Computed values

| Formula | Symmetry | Method | Conduction-band effective mass [m_e] |
|---|---|---|---|
| SnGe3Br8 | R-3m | r2SCAN+rVV10 | 0.43 |
| C12H14Cl2N2O8 | P-1 | r2SCAN+rVV10 | 2.10 |
| C26H24N2O10S2Zn | P-1 | r2SCAN+rVV10 | 17.00 |
| VOBrCl | C2 | r2SCAN+U+rVV10 | 2.10 |
| K2MoAs2O9 | P2_1/c | r²SCAN | 3.80 |
| AgIrS2 | R-3m | r²SCAN | 0.34 |
| LaInS3 | Pnma | r²SCAN | 0.61 |
| CuInSnSe4 | I-4 | r2SCAN+rVV10 | 0.13 |
| LiMoO2(AsO4) | Pna2_1 | r²SCAN | 6.40 |
| Mg4Te3Se | P-4m2 | r2SCAN+rVV10 | 0.26 |
| LuHSe | P-6m2 | r²SCAN | 0.26 |
| MgZnPtO4 | Imma | r²SCAN | 0.49 |
| Ba2PuTaO6 | Fm-3m | r²SCAN | 0.71 |
| Ra2GdBiO6 | R-3 | r²SCAN | 0.45 |
| Sr4Al6MoO16 | I-4m2 | r²SCAN | 7.70 |
| YSb3O9 | P2_1/m | r²SCAN | 0.42 |